{"formula": "trigonal Al2Cu", "sg": "P-3m1", "case": "aluminum-site zinc, 5.56% Zn doping", "xc": "LDA", "density of states within about 0.4 eV of the Fermi level [states/eV per atom]": 0.269}